Simulation summary

Q: What does r²SCAN give for a Sr dopant on a Ga site (SrGa) in beta-Ga2O3 (#12) (defect with net charge -1 on a six-coordinate (octahedral) Ga site)?
A: The smallest eigenvalue of the on-site force-constant matrix of Sr is 11.0 eV/Å², the on-site force constant of Sr along the intermediate principal axis is 16.3 eV/Å² and the on-site force constant of Sr along the stiffest direction is 19.0 eV/Å².